DFT results

## tetragonal SnAu2Ti (space group P4/mmm), neutral Ti_Au center, 32-atom simulation cell
AM05 results
density of states N(E) averaged over approximately EF ± 0.4 eV: 0.746 states/eV per atom

## α-MgCl2 (space group R-3m), sheet, 4 layers
HSE06+D3 results
ionization potential: 9.1 eV

## (110)-oriented tetragonal FeTa5 surface (space group P4/mmm), t_film = 4.5 Å
r²SCAN results
spin polarization P close to the Fermi level: -23.16 %
maximum local spin moment: 1.722 μ_B

## tetragonal Fe2Mn4GeSi (space group P-4m2), neutral Ge_Mn center (site 1 of 3), 32-atom simulation cell
optPBE-vdW results
remark: doubtful
density of states N(E) averaged over approximately EF ± 0.4 eV: 0.796 states/eV per atom
spin polarization P close to the Fermi level: 68.62 %
cell spin magnetic moment: 13.12 μ_B
maximum local spin moment: 2.766 μ_B

## (110)-oriented tetragonal Sn2GeSi surface (space group I-42d), 4.3 Å layer with hydrogen surface passivation
HISS results
calculated direct band gap: 2.818 eV

## (010)-oriented monoclinic Al5Ti surface (space group C2/m), t_film = 4.3 Å
r²SCAN results
specific surface energy: 1.0 J/m²

## hexagonal HfNbCSn (space group P63mc)
r²SCAN results
a-axis lattice constant: 3.261 angstrom
lattice parameter c: 14.31 angstrom
calculated density: 10.13 g cm⁻³
average nearest-neighbour interatomic distance: 2.423 angstrom
shortest nearest-neighbor distance: 2.233 angstrom

## tetragonal Mo3Ta (space group P4/mmm), vanadium dopant on a Mo site (site 1 of 4), 1 out of 24
GGA-PBEsol results
density of states N(E) averaged over approximately EF ± 0.4 eV: 0.571 states/eV per atom

## epsilon-FeSi-type NiSi, Ti_Si center, 1 out of 16
PET-OMat-S (machine-learned potential) results
energy of substitution: -1.0 eV

## tetragonal Ni2HfSi2 (space group I4/mmm), Fe_Si center, 1 out of 10
r2SCAN+rVV10 results
remark: doubtful: it includes the strain energy of another functional's geometry
energy of substitution: 2.5 eV

## orthorhombic Li4K2AsSb (space group Pmm2)
HSE results
calculated largest gap near EF: 1.289 eV
calculated gap between the highest occupied and lowest unoccupied levels: 1.289 eV

## (100)-oriented tetragonal ScSrAs surface (space group I4/mmm), t_film = 8.7 Å
r²SCAN results
density of states N(E) averaged over approximately EF ± 0.2 eV: 0.972 states/eV per atom

## Ba4PBr5 (space group Immm)
MACE-MPA-0+D3(BJ) (machine-learned potential) results
ΔEf: -2.2 eV per atom

## tetragonal AuRb4KO2Te (space group P4/mmm)
r2SCAN+rVV10 results
remark: doubtful: it includes the strain energy of another functional's geometry
mixing energy relative to K5AuO2Te and Rb5AuO2Te in the P4/mmm structure: 6.679 meV/atom

## ZrS2, V substituting for Zr in a sheet, 6.25% V
GGA-PBEsol results
EA: 5.8 eV

## (100)-oriented monoclinic Ni2Co7Ir surface (space group C2/m), t_film = 12.5 Å
LDA results
remark: doubtful: it includes the strain energy of another functional's geometry
specific surface energy: 3.6 J/m²